First-principles data

Within DFT-r2SCAN, Ta3V8Ir (space group R3m) is found to have a density of electronic states at ε_F of 0.70 per eV per atom.

Ba3MgIr2O9 (space group P-3m1, #164) was studied in DFT-r2SCAN, where its density of electronic states at ε_F equals 0.17 per eV per atom.

Within r2SCAN+rVV10, Sn3SbAs2 (space group Fmm2, #42) is found to have a density of electronic states at ε_F of 0.29 per eV per atom.

Within DFT-r2SCAN, Ca2Au4ZnGa3 (space group P-4m2, #115) is found to have a density of electronic states at ε_F of 0.44 per eV per atom.

Ca3Bi4 (space group Cmcm, #63) was studied in r2SCAN+rVV10, where its density of electronic states at ε_F equals 0.38 per eV per atom.

Within DFT-r2SCAN, YPd (space group Pm-3m) is found to have a density of electronic states at ε_F of 0.56 per eV per atom.

Within DFT-r2SCAN, BaAg12 (space group I4/mmm) is found to have a density of electronic states at ε_F of 0.27 per eV per atom.

GdCu6 (space group Pnma, #62) was studied in DFT-r2SCAN, where its density of electronic states at ε_F equals 0.39 per eV per atom.